Calculated properties

* wurtzite AlN with Lu on 16.7% of the cation sites, (0001) film at +2% biaxial strain, one quasi-random Al40Lu8N48 cell: r2SCAN+rVV10 effective coordination number (ECN) of Al 4.0, mean bond length of aluminum atoms 1.920 Å, effective coordination number (ECN) of Lu 4.1, mean bond length of lutetium atoms 2.174 Å, effective coordination number (ECN) of N 3.8, mean bond length of nitrogen atoms 1.940 Å
* H3PO4 attack on an InCl2(H2O)-SbH2 cluster representing InSb with In–Sb bond rupture in aqueous medium, 3 additional explicit H₂O, etchant at 1 mol L⁻¹, path starting with binding of the new group at the metal center: r2SCAN-D4/SMD//B3LYP-D4 (remark: this method missed its lab check; the change with temperature is unreliable; the metal has fewer neighbors than in many solids, so may react far more easily than its film; the metal may hold too few waters; ωB97M-V's barriers on metals are below measured ones) log10(k_Eyring/s⁻¹) per bond at 80 °C with 1 mol/L etchant -1.9, log10(k_Eyring/s⁻¹) per bond at 160 °C with 1 mol/L etchant -0.9
* bare Cu(111), reaction [C4H9S]* + CoCp2 → C5H5* + [C4H9S]Co(C5H5) (CoCp2 = bis(cyclopentadienyl)cobalt) at a full inhibitor layer of butanethiol (bound by BuSH → C4H9S* + ½ H2; 6.1 per nm²), less one molecule per cell,, 1.48 nm² cell: r2SCAN+rVV10 (remark: an inhibitor lifts off the surface, over an unknown barrier; an unconfirmed saddle) partial charge of the reacting Cu atom at the transition state from Bader analysis 0.08 e, partial charge of the reacting S atom at the transition state from Bader analysis -0.46 e, partial charge of the reacting Co atom at the transition state from Bader analysis 0.94 e
* transition state of the gas-phase reaction Hf(CH3)2Cp2 + Si(NH2)4 → Hf(CH3)(NH2)Cp2 + Si(CH3)(NH2)3, singlet path; second reactant: a molecular model of an amino group; surface modeled: silicon nitride: ωB97X-D3(BJ) (remark: another of the model's groups binds in the highest saddle, which may lie too low) forming Si–C bond length 2.47 Å, MBO of the forming Si–C bond 0.30
* free-standing Hf0.5Zr0.5O2 slab (parent phase: tetragonal P42/nmc, orientation: (112), cation layers: 6), indices in the a, b, c = 3.6, 3.6, 5.2 Å setting, Hf/Zr alternating plane by plane, adsorbate-free: r2SCAN on r2SCAN+rVV10 geometries (remark: not checked against measurements) E(parent bulk) − E(monoclinic P21/c bulk) 114.1 meV per cation
* InGaZnO4 in P2/m, Al on Ga's site next to Sn on In's site, Ga and Zn ordered in rows, charge +1, on the In site with 6 O at 2.17 to 2.23 Å: r2SCAN (remark: such values missed their lab check) initial-state O 1s BE shift vs. pristine bulk (one atom, 0.9 Å from defect center) 0.46 eV, initial-state O 1s BE shift vs. pristine bulk (one atom, 2.0 Å from defect center) -0.01 eV, initial-state O 1s core-level shift (CLS) in binding energy vs. pristine bulk, mean over 2 atoms 2.5 Å from the defect centre 0.68 eV, initial-state O 1s core-level shift (CLS) in binding energy vs. pristine bulk, mean over 2 atoms 2.9 Å from the defect centre 0.01 eV, initial-state O 1s core-level shift (CLS) in binding energy vs. pristine bulk, mean over 2 atoms 3.0 Å from the defect centre 0.69 eV, initial-state O 1s BE shift vs. pristine bulk (one atom, 3.7 Å from defect center) 0.30 eV
* baddeleyite-type HfO2, Vac_{O}-Vac_{O}, charge +1, spin 1/2, on the O site with 4 Hf at a mean 2.20 Å and the O site with 3 Hf at a mean 2.08 Å, about C1 symmetry, nucleus: Hf with 5 O at 2.03 to 2.23 Å, 3.43 Å from the atom with the most spin: HSE06 (remark: hardly checked against measurements for such a metal; the orbital term is left out, and may be large; the isotropic part lacks core polarization) ¹⁷⁷Hf Fermi contact hyperfine interaction -15.1 MHz, axial part (A∥ − A_iso)/2 of the ¹⁷⁷Hf hyperfine tensor 8.58 MHz
* adsorbate-free Ru (0001) facet, W atom (in Cl3OW; bonded to O and 3 Cl, and to 2 Ru of the surface) of reacted WOCl4 (split into Cl3OW (on Ru) and Cl (on Ru)), surface coverage 0.99 nm⁻²: r2SCAN ΔSCF on r2SCAN+rVV10 geometries (remark: not checked against measurements; other products may be lower; less sure for a transition metal in a compound) W 4f7/2 binding energy shift vs. gaseous WOCl4 (reference W bonded to O and 4 Cl) after adding the work function of the surface without the adsorbate -5.13 eV, initial-state part of the W 4f7/2 shift (relative to W bonded to O and 4 Cl in gaseous WOCl4, after adding the adsorbate-free surface's work function) -1.90 eV, final-state (screening) part of the W 4f7/2 shift (relative to W bonded to O and 4 Cl in gaseous WOCl4, after adding the adsorbate-free surface's work function) -3.23 eV
* cleavage by F⁻ in water of the Si–N bond of a corner Si(OH)-NH unit in the silicon nitride cage cluster Si4(NH)6 with its remaining corners capped by H, 3 extra explicit H2O, [etchant] = 1 M, associative pathway: r2SCAN-D4/SMD//B3LYP-D4 (remark: this method missed its lab check; the change with temperature is unreliable; ωB97M-V's Si-N barriers are far below those from measured etch rates) log10(k_Eyring/s⁻¹) per bond at 80 °C with 1 mol/L etchant 4.8
* fourth transition state in the aqueous cleavage of the Si-O bond of Si(OH)2-O in the ring Si(OH)2O(Si(OH)2O)3 (a cluster model of SiO2) by water, 3 further explicit waters, in pure water, associative path; at this point: Si-O breaks: B3LYP-D4/C-PCM Si-O bond distance (bond to the leaving group) 2.198 Å, magnitude of the imaginary wavenumber 87 cm-1
* monoclinic Hf0.5Zr0.5O2, space group P21/c, doped with gadolinium (6.25% of cation sites) and containing 1.56% compensating oxygen vacancies, Hf15Zr15Gd2O63 SQS supercell, one configuration, matched to the polar phase's (111) plane at +3% biaxial strain, own lowest-energy orientation: HSE06 on r2SCAN+rVV10 geometries (remark: not checked against measurements; 4f levels left out) theoretical energy band gap (counting any defect levels) 5.3 eV
* diamond cubic Si in Fd-3m, Pd on Si's site, net spin 1 μB at charge +1 and 0 μB at charge 0: DD-r2SCAN (remark: the spin is unsure; such values missed their lab check) emission linewidth at 0 K for hole capture by the 0 charge state 0.11 eV